DFT results

Pm-3m NbIr3(110) on Pnma YScO3(100) was studied in r2SCAN+rVV10 (remark: this method failed a lab check: work of separation), where its work of interfacial separation equals 2.50 J/m^2. Within r2SCAN+rVV10, Nb₂O₅(100) with a Nb₂AlC(0001) overlayer (remark: this method failed a lab check: work of separation) is found to have a work of interfacial separation of 3.74 J/m^2. Co₇NiSi₁₆ [Fm3̄m] was studied in r2SCAN+rVV10, where its Wad on Cu(111) (r²SCAN+rVV10) equals 3.15 J/m^2 and its r2SCAN+rVV10 wetting ratio with Cu(111) equals 0.85. Within r2SCAN+rVV10, P6/mmm YB2(10-11) on Pca21 ZrO2(100) (remark: this method failed a lab check: work of separation) is found to have a work of interfacial separation of 1.68 J/m^2. an Ag(111) contact on hexagonal CuAlO₂(101̄0), coincidence cell 3 was studied in r2SCAN+rVV10 with HSE06 band edges (remark: this method failed a lab check: a barrier's change between two metals on one substrate), where its φBn equals 1.26 eV and its φBp equals 2.24 eV. amorphous AlScO3 on GaN was studied in r2SCAN with hybrid band edges (remark: a learned potential made the glass), where its hole tunneling barrier equals 1.25 eV. Sr₃P₄(100) deposited on rhombohedral GeTe(112̄0) was studied in r2SCAN+rVV10 with HSE06 band edges, where its valence-band edge of Sr₃P₄ above that of GeTe equals -1.13 eV and its conduction-band edge of Sr₃P₄ above that of GeTe equals -0.336 eV. Within r2SCAN+rVV10 with HSE06 band edges, a Cu(100) contact on ScAlN₂(010) [wurtzite (10-10)] (remark: this method failed a lab check: a barrier's change between two metals on one substrate) is found to have a φBn of 2.23 eV and a φBp of 1.98 eV. Within r2SCAN+rVV10 with HSE06 band edges, La₂SiO₅(100) deposited on BaSiF₆(101̄0) is found to have a valence-band edge of La₂SiO₅ above that of BaSiF₆ of 3.33 eV and a conduction-band edge of La₂SiO₅ above that of BaSiF₆ of -0.745 eV. alpha-niobium subcarbide [Pnma] was studied in DFT-r2SCAN, where its mass density equals 7.78 g/cm³, its decomposition energy ΔEd (compound minus competing phases) equals -65 meV per atom, its E_coh equals 7.40 eV atom⁻¹ and its electronic density of states at the Fermi level N(EF) equals 0.20 per eV per atom. Experimentally, Nb2C (hexagonal, P63/mmc) has a cohesive energy of 8.1 eV per atom (atomization energy from thermochemical data at 298 K). Experimentally, Nb2C (phase not stated) has a density of 7.85 g/cm³ (X-ray). Within HSE06 + SOC, the GaSb/In₀.₃₇₅Ga₀.₆₂₅As₀.₃₇₅Sb₀.₆₂₅ heterojunction, pseudomorphic on GaSb(001) is found to have a conduction-band edge of In₀.₃₇₅Ga₀.₆₂₅As₀.₃₇₅Sb₀.₆₂₅ above that of GaSb of -0.447 eV, a valence-band edge of GaSb above that of In₀.₃₇₅Ga₀.₆₂₅As₀.₃₇₅Sb₀.₆₂₅ of 0.142 eV, a calculated energy gap of GaSb of 0.589 eV and a calculated energy gap of In₀.₃₇₅Ga₀.₆₂₅As₀.₃₇₅Sb₀.₆₂₅ of 0.284 eV. The (0001) surface of BaSrPb₆ [R3̄m] was studied in DFT-r2SCAN, where its work function equals 3.5 eV. Within r2SCAN+rVV10 with HSE06 band edges, BaSiO₃(001) deposited on RuAs₂(010) is found to have a valence-band edge of BaSiO₃ above that of RuAs₂ of -1.67 eV and a conduction-band edge of BaSiO₃ above that of RuAs₂ of 3.79 eV. Within r2SCAN+rVV10 with HSE06 band edges, anatase-type TiO₂(101) covered by Rh(001) is found to have a φBn of 0.454 eV. Measurements on Rh on TiO2 (rutile) find a Schottky barrier for electrons of 0.6 eV (n-type, in air). Within r2SCAN+rVV10 with HSE06 band edges, CdZnTe₂(100) [zincblende (110)] deposited on Cu₃VSe₄(110) is found to have a valence-band edge of CdZnTe₂ above that of Cu₃VSe₄ of 0.0151 eV and a conduction-band edge of CdZnTe₂ above that of Cu₃VSe₄ of -0.152 eV. Pm-3m HoHg(110) on P-3m1 Ba3MgNb2O9(11-20) was studied in r2SCAN+rVV10, where its minimum atom–atom distance between film and substrate equals 2.19 Å and its interface dipole Δ equals 0.790 eV.